Simulation summary

Calculations on NbMoSiC3 (space group P3m1, no. 156) (43% unlike-species pairs, P3m1 ordering) with PET-OMat-S (machine-learned potential) yield a volume of 12.6 Å³/atom. With GGA-PBEsol, we obtain for HfPd4Ga3 (space group R-3m, no. 166) a volume of 15.2 Å³/atom. Calculations on KNiO6I (space group P312, no. 149) (uniaxial strain ∥ [0001]: +2.4%) with r2SCAN meta-GGA (remark: doubtful: two programs disagree under PBEsol) yield a median energy of the optical transitions of 4.026 eV. Calculations on ZrVCu2Sn4 (space group P4mm, no. 99) with GGA-PBEsol yield a bulk modulus of 108 GPa. Calculations on MoAgPt (space group Cmmm, no. 65) with HSE06 hybrid DFT yield an energy of formation of 0.15 eV/atom. Calculations on BeCuGaSe3 (space group P1, no. 1) (71% unlike-species pairs, Cm ordering) with PET-OMat-S+D3(BJ) (machine-learned potential) yield a volume of 19.9 Å³/atom. With HISS, we obtain for Cu3IrIn8 (space group Pm-3m, no. 221) (at a pressure of 1.5 GPa) a computed band gap of 0.00 eV. With HLE17, we obtain for SbB3N4 (space group Cm) (on the lattice of AlB3N4) a hole mass (harmonic mean over directions) of 1.138 m_e. Calculations on V4MoGe3 (space group I4/mcm, no. 140) with GGA-PBEsol yield an elastic constant C33 of 345.7 GPa, an elastic constant C44 of 96.26 GPa, a Poisson's ratio (Hill average) of 0.255, a longitudinal speed of sound in a polycrystal of 6.737 km/s, a transverse speed of sound in a polycrystal of 3.864 km/s and an elastic Debye temperature of 533.0 K. With r2SCAN+D3(BJ), we obtain for C12H4F4Cl2Se2 (space group P-1) (remark: doubtful) a mean electron mass of 5.06 m_e. Calculations on Ti4N2O5 (space group I4cm) with GGA-PBEsol yield a hole mass (harmonic mean over directions) of 0.713 m_e, a shear modulus (Hill average) of 114.6 GPa, a Young's modulus (Hill average) of 295.6 GPa, an elastic constant C11 of 456.3 GPa and an elastic constant C12 of 138.1 GPa. Calculations on Pb3SeTe2 (space group P-3m1, no. 164) with GGA-PBEsol yield an energy of formation of -0.42 eV/atom. Calculations on Mg2Zn2S3Te (space group R3m) (on the lattice of Mg2Cd2S3Te) with MACE-MPA-0+D3(BJ) (machine-learned potential) yield a bulk modulus of 28 GPa. Calculations on Ag4SnSiS2Te4 (space group Cm) (+1.2% uniaxial strain along [010]) with sX-LDA yield a computed band gap of 0.58 eV. With GGA-PBEsol, we obtain for TlGaF6 (space group R-3, no. 148) (+1.5% biaxial strain parallel to (0001)) an energy relative to the unstrained cell of 0.353 meV/atom and a mean in-plane stress, positive in tension of 0.378 GPa. With PET-OMat-S (machine-learned potential), we obtain for MnFe3Ge4 (space group R3, no. 146) (remark: without LO-TO splitting) a top optical phonon of 302 cm-1. Calculations on Hf2NbB6 (space group P6/mmm) with WC yield a density of states within about 0.2 eV of the Fermi level of 0.204 states/eV per atom. With MACE-MPA-0 (machine-learned potential), we obtain for TaZr3SnO10 (space group R3m, no. 160) an elastic constant C44 of 112.3 GPa, a Poisson's ratio (Hill average) of 0.321, a longitudinal speed of sound in a polycrystal of 6.331 km/s, a transverse speed of sound in a polycrystal of 3.252 km/s and an elastic Debye temperature of 480.1 K. With SevenNet-l3i5 (machine-learned potential), we obtain for HfTiCl6 (space group Fm-3m) a shear modulus (Hill average) of 20.43 GPa, a Young's modulus (Hill average) of 52.93 GPa, an elastic constant C11 of 102.6 GPa, an elastic constant C12 of 13.41 GPa, an elastic constant C44 of 11.37 GPa and a Poisson's ratio (Hill average) of 0.295. In experiments on unstrained MnS2 (pyrite, Pa-3), the ordered moment is 5 μB (for Mn). Calculations on MnS2 (space group P63mc) (-1.2% biaxial strain in the (0001) plane) with optB88-vdW yield a density of states within about 0.2 eV of the Fermi level of 0.473 states/eV per atom, a spin polarisation near the Fermi level of -11.15 % and a largest spin moment on one atom of 2.765 μB. With r2SCAN meta-GGA, we obtain for MnNi2Co (space group I4/mmm) a net moment of 1.58 μB/atom. Calculations on Ni3In2 (space group P-3m1, no. 164) with r2SCAN meta-GGA yield a density of states within about 0.2 eV of the Fermi level of 0.791 states/eV per atom. With GGA-PBEsol, we obtain for Ge3Si3C4 (space group Imm2) (+0.75% shear strain between [010] and [100]) a reflectance at 589 nm of 18.95 %, a refractive index at 589 nm of 2.404, an extinction coefficient at 589 nm of 0.526, a refractive index at 193 nm of 2.385 and an extinction coefficient at 193 nm of 2.800. With r2SCAN+D3(BJ), we obtain for Sn4S5Te3 (space group P3m1, no. 156) (uniaxial strain ∥ [1-100]: -1%) a lattice constant a of 3.795 Å, a lattice constant c of 25.03 Å, a density of 5.376 g/cm³, a mean distance to the nearest neighbour of 2.694 Å, a shortest distance from Sn to its first shell of neighbours of 2.594 Å and a longest distance from Sn to its first shell of neighbours of 2.894 Å. Calculations on Zr3NbMg2C2 (space group P-6m2) with OFR2 (remark: doubtful: it includes the strain energy of another functional's geometry) yield an energy relative to the P3m1 order with 17% unlike pairs of -6.862 meV/atom. With HSE06 hybrid DFT, we obtain for VTiAs2 (space group Pmc2_1, no. 26) (cell parameters taken from VCrAs2) a computed band gap of 0.00 eV. With SCAN, we obtain for Ni2CuIn (space group P4/mmm, no. 123) a density of states within about 0.2 eV of the Fermi level of 0.354 states/eV per atom. Calculations on Ni3Te4 (space group C2/m, no. 12) (at a pressure of 4.5 GPa) with PBEsol+DMFT yield a largest lasting moment of a d shell in the paramagnet of 0.087 μB, a largest instantaneous moment of a d shell of 0.989 μB and a mass enhancement of the quasiparticles of 1.230. With GGA-PBEsol, we obtain for Ag2GeO3 (space group Cc, no. 9) a volume of 14.7 Å³/atom. Calculations on MoMnFeGa (space group F-43m, no. 216) with vdW-DF-C09 yield a bulk modulus of 261 GPa. Calculations on CoAlCl6 (space group C2/c, no. 15) with HSE06 hybrid DFT (remark: doubtful: it includes the strain energy of another functional's geometry) yield an energy relative to the C2 order of 2.574 meV/atom. Calculations on ZnTiCl6 (space group Fm-3m, no. 225) with vdW-DF yield an energy of formation of -1.42 eV/atom.